Calculated properties

- InPtZn [Imma, No. 74], uniaxial strain ∥ [001]: -2.4%: LDA (VWN) calculated band gap Eg 0.00 eV
- CdP₂SnS₆ [R3̄, No. 148], ordering with R3̄ symmetry, 0% of pairs unlike: HSE06@PBE calculated band gap Eg 1.60 eV
- KCo₂Se₂ [I4/mmm, No. 139], at p = 1.5 GPa: SevenNet-l3i5 (machine-learned potential) mean atomic volume 19.6 Å³ per atom
- wurtzite aluminum nitride: PBEsol+D3 calculated lowest direct bandgap 4.076 eV; vs expt.: band gap 6.2 eV (2H, 300 K)
- CaMn4O8 [R-3m], -0.5% biaxial strain in the (0001) plane: GGA-PBEsol out-of-plane strain ε⊥ for the (0001) orientation 0.359 %
- ScSn₂BiO₆ [Imm2, No. 44], (001)-plane biaxial strain: -4.5%: GGA-PBE maximum first-shell bond length around oxygen 2.232 angstrom, out-of-plane strain ε⊥ for the (001) orientation 10.16 %
- Al8As7Sb [Pm], +2% biaxial strain in the (001) plane, other dimensions held: GFN1-xTB (tight binding) strain energy 7.815 meV per atom, mean in-plane stress (negative in compression) 2.688 GPa
- BaSrZr2O6 [R3m]: rigid-ion Morse (force field) (remark: doubtful) shear modulus (VRH average) 102.7 GPa, Young's modulus (Voigt–Reuss–Hill average) 259.0 GPa, elastic tensor component C11 387.5 GPa, elastic tensor component C12 77.59 GPa, elastic tensor component C44 77.49 GPa, Voigt-Reuss-Hill Poisson ratio ν_VRH 0.261